| Crystal | Symmetry | System | Functional | Result |
|---|---|---|---|---|
| Mo1 Pt1 | Pmma | -2.4% isotropic strain within the (010) plane | r²SCAN | DOS within ~0.2 eV of EF 0.700 states/eV per atom; ⟨vF⟩ 3.745 10⁵ m/s; elastic strain energy 34.92 meV atom⁻¹; mean in-plane stress σ∥ (positive = tensile) -15.06 GPa |
| ruthenium monophosphide (RuP) | Cmcm | - | GGA-PBEsol | DOS within ~0.2 eV of EF 0.488 states/eV per atom; ⟨vF⟩ 5.495 10⁵ m/s; directionally averaged bare plasma frequency 5.433 eV; direction-averaged ρλ 10.50 10⁻¹⁶ Ω m² |
| In1 N2 Ti4 Zn1 | P-6m2 | - | r²SCAN | DOS within ~0.2 eV of EF 0.453 states/eV per atom |
| rock-salt ScSe | Fm-3m | - | WC+SOC | DOS within ~0.2 eV of EF 0.632 states/eV per atom; ⟨vF⟩ 6.365 10⁵ m/s |